Crystal, Case, Method, Remark, "Electron capture barrier Eb (classical, CCD, initial charge state q = +4) [eV]", Marcus barrier for electron capture in charge state +4 [eV]
monoclinic HfO₂, "tantalum interstitial (Taᵢ), total magnetization (μB): 1 for q = +4, 0 for q = +3", r2SCAN, "the spin is unsure; such barriers missed their lab check, and real ones can be far lower", 0.93, 0.76